Formula; Space group; Case; Functional; Remark; Result
SiCl2 adsorbed on Ni-terminated δ-Ni2Si(100) (axes b < a < c); -; -; rev-vdW-DF2; -; "ΔZPE_ads 0.04 eV; total net Bader charge summed over the adsorbate atoms 0.04 e; ΔΦ (after minus before adsorption) at one adsorbate per 1.05 nm² 0.24 eV; highest unscaled harmonic adsorbate frequency ω_max 499 cm-1"
amorphous InGaZnO4 with a low mass density of 4.75 g cm⁻³; -; "Zn atom (bonded to 4 O; 3.91 Å from the defect) at interstitial H (charge -1; as H on metal; nearest metals In at 1.8 Å, Ga at 2.7 Å, Zn at 2.8 Å, Ga at 3.1 Å and In at 3.3 Å)"; LAK on r2SCAN geometries; "such values missed their lab check; a learned potential made the glass; usually not the lowest form at this charge"; ⁶⁷Zn quadrupolar coupling constant C_Q -28.6 MHz
Al-terminated θ-CuAl2(110) / 7 atomic planes of Ti-terminated rock-salt TiN(111) / Al-terminated θ-CuAl2(110) junction; -; written from the bottom layer up, lattice-matched with 7:19:7 surface cells, strains up to 1.8%, close-packed rows misoriented by 10° at the lower interface and 10° at the upper; DFT (r2SCAN); "this method missed its lab check; an idealized interface"; adhesive work between TiN and the CuAl2 above it 3.09 J/m2
junction formed by CsCl-type NiAl(110) on bcc Mo(110); -; sequence from the lowest layer up, 15:9 near-coincidence of surface cells, strains within 1.3%, 23° rotation between one crystal's close-packed rows and the next's; DFT (r2SCAN); an idealized interface; "interplanar distance across the Mo/NiAl interface (Mo lower, NiAl upper) 2.31 Å; interfacial Mo-Al bond length (shortest), lower Mo and upper NiAl 2.55 Å; interfacial Mo-Ni bond length (shortest), lower Mo and upper NiAl 2.50 Å"
gaseous MoCp2Cl2; -; name: dichlorobis(cyclopentadienyl)molybdenum; ωB97M-V//ωB97X-D3(BJ); -; "Mo 4d character of the added electron's orbital in the dissociated anion 80 %; C 2p character of the added electron's orbital in the dissociated anion 14 %; square root of the mean-square radius of the fragmented anion's excess-electron orbital 1.5 Å"
Al3Ni; Pnma; interstitial Ni; RPBE + transition-state theory with r2SCAN vibrations; the same calculation in r2SCAN missed its lab check on diffusion in compounds; log10 Dd ∥ c (defect diffusivity in cm²/s, T = 300 °C) -12.5
gaseous SiFI3⁻; -; doublet, anion of: fluorotriiodosilane; ωB97X-D3(BJ); -; "Hirshfeld atomic charge of Si 0.14 e; Hirshfeld atomic charge of F -0.23 e; least positive Hirshfeld partial charge among the iodine atoms -0.33 e; most positive Hirshfeld charge on a single I atom -0.24 e; Hirshfeld Nα − Nβ for the Si atom 0.35; Hirshfeld Nα − Nβ for the F atom 0.01"
HCl on α-cristobalite SiO2 (101) with 4.9 OCH3 per square nanometre; -; molecular adsorption, coverage 0.61 nm⁻²; r2SCAN+rVV10; -; "Cl-H(ads)···O hydrogen bond length (shortest, H···O) 1.72 Å; largest Δr(Cl–H) upon adsorption 0.043 Å"